non-crystalline HfO (atomic ratio Hf:O = 33.3:66.7), Zn interstitial, site-averaged, E$_F$ at VBM, referenced to hcp Zn by r2SCAN (remark: the same calculation in HSE06 failed its lab check; a learned potential made the glass) -> E$_f$ (q = +2) -3.55 eV, E$_f$ (q = +1) -0.03 eV, E$_f$ (q = 0) 2.51 eV
non-crystalline Sb–Se–S (19 at.% Sb, 47 at.% Se and 34 at.% S) by r2SCAN+rVV10 (remark: a learned potential made the glass) -> mass per unit volume 4.07 g cm⁻³
non-crystalline HfAlO$_x$ (Hf:Al = 66:34) by r2SCAN+rVV10 (remark: a learned potential made the glass; this method failed its lab check; its conductivities tend to be low) -> κ at 300 K in the Allen-Feldman model 0.851 W/(m K), α(300 K) 0.336 mm²/s
a-Fe–W–B (61 at.% Fe, 5 at.% W and 34 at.% B) by r2SCAN (remark: a learned potential made the glass) -> specific heat capacity in the harmonic approximation at 500 K 0.490 J g⁻¹ K⁻¹, specific heat capacity in the harmonic approximation at 600 K 0.502 J g⁻¹ K⁻¹
non-crystalline SnGaHfO$_x$ (Sn:Ga:Hf = 68:21:11) by r2SCAN+rVV10 (remark: a learned potential made the glass) -> density (d) 6.638 g cm⁻³, modulus of elasticity in tension 128.880 GPa, average cation CN 5.726, average bond distance 2.047 angstrom, formation energy -2.003 eV atom⁻¹
non-crystalline Al-Si-Y-O-N (cation ratio Al:Si:Y = 47:37:16, N/(N+O) = 0.05) by r2SCAN (remark: a learned potential made the glass) -> formation energy -3.050 eV atom⁻¹
non-crystalline silicon calcium oxide (Ca/(Si+Ca) = 0.13) by r2SCAN+rVV10 (remark: a learned potential made the glass) -> κ$_{min}$ (Cahill-Pohl, 300 K) 1.0 W/(m K), glass-limit thermal conductivity from Cahill's formula for T ≫ Θ$_D$ 1.1 W/(m K), P-wave velocity V$_P$ 5.77 km s⁻¹, shear-wave velocity V$_S$ 3.37 km s⁻¹
non-crystalline Ge–Sb–Se (15 at.% Ge, 20 at.% Sb and 65 at.% Se) by r2SCAN+rVV10 (remark: a learned potential made the glass; its conductivities tend to be high) -> κ$_{min}$ (Cahill-Pohl, 300 K) 0.26 W/(m K), glass-limit thermal conductivity from Cahill's formula for T ≫ Θ$_D$ 0.26 W/(m K), P-wave velocity V$_P$ 2.18 km s⁻¹, shear-wave velocity V$_S$ 1.22 km s⁻¹
a-Ni–Mg–Si (69 at.% Ni, 12 at.% Mg and 19 at.% Si) by r2SCAN (remark: a learned potential made the glass) -> specific heat capacity in the harmonic approximation at 500 K 0.492 J g⁻¹ K⁻¹, specific heat capacity in the harmonic approximation at 600 K 0.498 J g⁻¹ K⁻¹
a-MoSi (atomic ratio Mo:Si = 80:20) by r2SCAN (remark: a learned potential made the glass) -> specific heat capacity in the harmonic approximation at 100 K 0.168 J g⁻¹ K⁻¹, specific heat capacity in the harmonic approximation at 150 K 0.222 J g⁻¹ K⁻¹, specific heat capacity in the harmonic approximation at 200 K 0.251 J g⁻¹ K⁻¹, specific heat capacity in the harmonic approximation at 250 K 0.267 J g⁻¹ K⁻¹, specific heat capacity in the harmonic approximation at 300 K 0.277 J g⁻¹ K⁻¹, specific heat capacity in the harmonic approximation at 400 K 0.287 J g⁻¹ K⁻¹
non-crystalline NbTiTaO$_x$ (Nb:Ti:Ta = 66:21:13) by r2SCAN+rVV10 (remark: a learned potential made the glass) -> specific heat capacity in the harmonic approximation at 500 K 0.559 J g⁻¹ K⁻¹, specific heat capacity in the harmonic approximation at 600 K 0.580 J g⁻¹ K⁻¹
non-crystalline TiO (atomic ratio Ti:O = 33.3:66.7), Hf dopant on a Ti site by HSE06 (remark: this method missed its lab check; a learned potential made the glass) -> std. dev. over sites, vertical level vs. VBM, +1 → 0 0.22 eV
non-crystalline Ge–Si–Te–Se (5 at.% Ge, 11 at.% Si, 23 at.% Te and 61 at.% Se) by r2SCAN with HSE06's shift (remark: a learned potential made the glass; this method failed a lab check: Tauc gap, between like materials) -> calculated Tauc gap 1.241 eV
non-crystalline AlSiBO$_x$ (Al:Si:B = 55:40:5) by r2SCAN+rVV10 (remark: a learned potential made the glass; this method failed its lab check; its conductivities tend to be low) -> thermal conductivity at 600 K from Allen-Feldman theory 1.26 W/(m K)
non-crystalline indium germanium oxide (Ge/(In+Ge) = 0.19) by r2SCAN+rVV10 (remark: a learned potential made the glass) -> κ$_{min}$ (Cahill-Pohl, 300 K) 0.89 W/(m K), glass-limit thermal conductivity from Cahill's formula for T ≫ Θ$_D$ 0.98 W/(m K), P-wave velocity V$_P$ 4.88 km s⁻¹, shear-wave velocity V$_S$ 2.43 km s⁻¹
non-crystalline Si$_{0.183}$C$_{0.606}$N$_{0.211}$:H (29 at.% H, ρ = 1.940 g/cm³) by r2SCAN+rVV10 (remark: a learned potential made the glass) -> isotropic pressure 1.0 GPa
amorphous Si94Ti6 oxynitride with 28% N by a learned potential -> mass per unit volume 2.549 g cm⁻³, total atom concentration 75.017 atoms/nm³, average cation coordination 4.028
amorphous As39Ge8Te53 by r2SCAN+rVV10 (remark: a learned potential made the glass; this method failed its lab check; its conductivities tend to be low) -> κ at 300 K in the Allen-Feldman model 0.133 W/(m K), α(300 K) 0.107 mm²/s
a-W–B (67 at.% W and 33 at.% B) by r2SCAN (remark: a learned potential made the glass; this method failed its lab check) -> κ$_{total}$ at 300 K 5.00 W/(m K), electronic part of the thermal conductivity (κ$_{el}$) at 300 K 4.47 W/(m K), κ$_{lat}$ at T = 300 K 0.54 W/(m K)
non-crystalline Al-Si-O-N (cation ratio Al:Si = 69:31, N/(N+O) = 0.32) by r2SCAN+rVV10 (remark: a learned potential made the glass; this method failed its lab check; its conductivities tend to be low) -> κ at 300 K in the Allen-Feldman model 1.36 W/(m K), α(300 K) 0.589 mm²/s
non-crystalline Hf-Al-Si-Zr-O-N (cation ratio Hf:Al:Si:Zr = 76:14:5:5, N/(N+O) = 0.33) by r2SCAN+rVV10 (remark: a learned potential made the glass) -> κ$_{min}$ (Cahill-Pohl, 300 K) 0.98 W/(m K), glass-limit thermal conductivity from Cahill's formula for T ≫ Θ$_D$ 1.1 W/(m K), P-wave velocity V$_P$ 5.17 km s⁻¹, shear-wave velocity V$_S$ 2.67 km s⁻¹
amorphous Sc2O3, interstitial C, mean over sites by HSE06 (remark: this method missed its lab check; a learned potential made the glass) -> vertical CTL (0 → -1) vs. VBM 4.97 eV, E$_C$ − E$_t$, vertical transition 0 → -1 0.48 eV, vertical CTL (-1 → 0) vs. VBM 2.09 eV, E$_C$ − E$_t$, vertical transition -1 → 0 3.39 eV, vertical CTL (-1 → -2) vs. VBM 4.92 eV, E$_C$ − E$_t$, vertical transition -1 → -2 0.56 eV
non-crystalline B–C (35 at.% B and 65 at.% C, ρ = 2.583 g/cm³) by r2SCAN+rVV10 (remark: a learned potential made the glass; this method failed its lab check; its conductivities tend to be low) -> thermal conductivity at 600 K from Allen-Feldman theory 2.84 W/(m K)
non-crystalline Ge–As–Te (5 at.% Ge, 21 at.% As and 74 at.% Te) by r2SCAN+rVV10 (remark: a learned potential made the glass) -> mass per unit volume 5.48 g cm⁻³
non-crystalline In–As–Te (20 at.% In, 8 at.% As and 72 at.% Te) by r2SCAN with HSE06's shift (remark: a learned potential made the glass; this method failed a lab check: Tauc gap, between like materials) -> calculated Tauc gap 0.734 eV
non-crystalline SiB (atomic ratio Si:B = 85:15, ρ = 2.456 g/cm³) by r2SCAN+rVV10 (remark: a learned potential made the glass; this method failed its lab check; its conductivities tend to be low) -> thermal conductivity at 600 K from Allen-Feldman theory 0.808 W/(m K)
amorphous Sn62In26Zn12 oxide by r2SCAN+rVV10 (remark: a learned potential made the glass) -> specific heat capacity in the harmonic approximation at 500 K 0.442 J g⁻¹ K⁻¹, specific heat capacity in the harmonic approximation at 600 K 0.456 J g⁻¹ K⁻¹
amorphous Al85Si15 oxide by r2SCAN+rVV10 (remark: a learned potential made the glass) -> density (d) 3.058 g cm⁻³, modulus of elasticity in tension 140.975 GPa, average cation CN 4.538, average bond distance 1.789 angstrom, formation energy -3.167 eV atom⁻¹
non-crystalline InGaZnO (atomic ratio In:Ga:Zn:O = 14.3:14.3:14.3:57.1), S dopant on an O site, avg. over sites by HSE06 (remark: this method failed its lab check; a learned potential made the glass; only 1 of 6 sites gave a value) -> trap level E$_t$ − E$_v$ (0/-1) 3.73 eV, trap depth E$_c$ − E$_t$ (0/-1) -0.94 eV
non-crystalline TiGaO$_x$ (Ti:Ga = 52:48) by r2SCAN+rVV10 (remark: a learned potential made the glass) -> ε$_∞$ 4.52, static dielectric constant 18.9
amorphous Ge22Si15Se63 by a learned potential -> mass per unit volume 3.735 g cm⁻³, total atom concentration 32.161 atoms/nm³, average coordination number 2.727
amorphous C59Si23N18 at 2.581 g/cm³ by r2SCAN+rVV10 (remark: a learned potential made the glass) -> modulus of elasticity in tension 253.295 GPa, average coordination number 3.345, average bond distance 1.647 angstrom, formation energy 0.052 eV atom⁻¹, mean normal stress (positive in compression) -2.309 GPa